1. Li₃Y₂ScTe₆ (C2/m): r2SCAN+rVV10 electron effective mass along the b axis 0.42 m0, electron mass 7° off the a-axis 0.45 m0, me* at 7° from the ab-plane normal 0.61 m0
2. Dy₂SiO₄Se (Pbcm): r²SCAN electron effective mass me* along the a direction 1.2 m0, effective mass of electrons along the crystallographic c axis 1.4 m0, electron effective mass along the b axis 2.1 m0
3. AgBiF4 (P4/mmm): r²SCAN electron effective mass in the ab plane 0.45 m0, effective mass of electrons along the crystallographic c axis 0.70 m0
4. RbCeSn2Cl8 (C2/m): r2SCAN+U electron effective mass along the b axis 22 m0
5. KGdMnS₃ (Cmcm): r2SCAN+rVV10 effective mass of electrons along the crystallographic c axis 2.1 m0, electron effective mass me* along the a direction 2.6 m0, electron effective mass along the b axis 20 m0
6. Rb2K3TcO6 (C2/m): r²SCAN electron effective mass at 2° from [101] 1.6 m0, electron effective mass along the b axis 2.4 m0, electron effective mass at 2° from [101̄] 3.3 m0
7. SrRuO₄F (C2/m): r²SCAN electron effective mass me* along the a direction 10 m0, electron effective mass along the b axis 11 m0, effective mass of electrons along the ab-plane normal 34 m0
8. Mg2ZnMoN4 (I-42m): r²SCAN electron effective mass in the ab plane 0.40 m0, effective mass of electrons along the crystallographic c axis 2.7 m0